Compound, Case, Method, Result
WC-type MoP, +0.5% equibiaxial strain in (0001), WC, N(E) within ~0.2 eV of EF 0.404 states/eV per atom; average Fermi velocity 6.044 10⁵ m/s; strain energy per atom 0.914 meV/atom; average of the two in-plane principal stresses (tension taken as positive) 1.875 GPa
n = 2 Ruddlesden–Popper Sr3Ti2O7, -, r²SCAN+D3(BJ)-ATM, ΔEf -3.45 eV atom⁻¹